First-principles data

When a Sb_Ga center in alpha-GaN (net spin 1 μB at charge +1 and 0 μB at charge 0) is calculated with r2SCAN (remark: from an extrapolated curve; such values missed their lab check), the reorganisation energy λ for q = 0, starting at the q = +1 equilibrium geometry is 0.49 eV.

When interstitial N in 4H-SiC [P63mc] (net spin 1 μB at charge 0 and 0 μB at charge -1, in a metastable form at charge 0) is calculated with HSE06 (remark: such values missed their lab check), the reorganisation energy λ for q = 0, starting at the q = -1 equilibrium geometry is 1.09 eV, the Huang–Rhys factor S for relaxation in charge state 0 from the geometry of charge state -1 is 23, the effective mode energy in charge state 0, one-dimensional 0/-1 configuration coordinate is 45 meV, the reorganisation energy λ for q = -1, starting at the q = 0 equilibrium geometry is 1.42 eV, the Huang–Rhys factor S for relaxation in charge state -1 from the geometry of charge state 0 is 23 and the effective mode energy in charge state -1, one-dimensional 0/-1 configuration coordinate is 60 meV.

When interstitial Si in β-Si3N4 [P63/m] (net spin 0 μB at charge +2 and 1 μB at charge +1) is calculated with HSE06 (remark: such values missed their lab check), the reorganisation energy λ for q = +2, starting at the q = +1 equilibrium geometry is 0.72 eV, the Huang–Rhys factor S for relaxation in charge state +2 from the geometry of charge state +1 is 15, the effective mode energy in charge state +2, one-dimensional +2/+1 configuration coordinate is 39 meV, the reorganisation energy λ for q = +1, starting at the q = +2 equilibrium geometry is 0.75 eV, the Huang–Rhys factor S for relaxation in charge state +1 from the geometry of charge state +2 is 22 and the effective mode energy in charge state +1, one-dimensional +2/+1 configuration coordinate is 27 meV.

We ran DD-r2SCAN on a Hg_Hf center in m-HfO2 (net spin 1 μB at charge -3 and 0 μB at charge -4, in a metastable form at charge -3) (remark: one charge is never the lowest (negative U); it has rearranged away from the named sites; such values missed their lab check) and found that its reorganisation energy λ for q = -3, starting at the q = -4 equilibrium geometry is 1.39 eV, its Huang–Rhys factor S for relaxation in charge state -3 from the geometry of charge state -4 is 83, its effective mode energy in charge state -3, one-dimensional -3/-4 configuration coordinate is 14 meV, its reorganisation energy λ for q = -4, starting at the q = -3 equilibrium geometry is 1.64 eV, its Huang–Rhys factor S for relaxation in charge state -4 from the geometry of charge state -3 is 78 and its effective mode energy in charge state -4, one-dimensional -3/-4 configuration coordinate is 18 meV.

We ran HSE06 on a N_i center in Si-I (net spin 1 μB at charge 0 and 0 μB at charge -1, in a metastable form at charge 0) (remark: such values missed their lab check) and found that its reorganisation energy λ for q = 0, starting at the q = -1 equilibrium geometry is 0.14 eV, its Huang–Rhys factor S for relaxation in charge state 0 from the geometry of charge state -1 is 6.0, its effective mode energy in charge state 0, one-dimensional 0/-1 configuration coordinate is 23 meV, its reorganisation energy λ for q = -1, starting at the q = 0 equilibrium geometry is 0.14 eV, its Huang–Rhys factor S for relaxation in charge state -1 from the geometry of charge state 0 is 7.5 and its effective mode energy in charge state -1, one-dimensional 0/-1 configuration coordinate is 19 meV.

When a V_O-H_i pair in InGaZnO4 [P2/m] (with its cations ordered, on the O site with 1 Ga + 3 In neighbours at a mean 2.15 Å, net spin 0 μB at charge +3 and 1 μB at charge +2, in a metastable form at charge +2) is calculated with HSE06 (remark: one charge is never the lowest (negative U); the pair isn't bound at some charges; an unsure charge correction; from an extrapolated curve; such values missed their lab check), the reorganisation energy λ for q = +2, starting at the q = +3 equilibrium geometry is 0.69 eV and the Huang–Rhys factor S for relaxation in charge state +2 from the geometry of charge state +3 is 28.

We ran HISS on a Cu_i center in alpha-quartz SiO2 (net spin 0 μB at charge +1 and 1 μB at charge 0) (remark: one charge is never the lowest (negative U); from an extrapolated curve; such values missed their lab check) and found that its reorganisation energy λ for q = 0, starting at the q = +1 equilibrium geometry is 1.68 eV.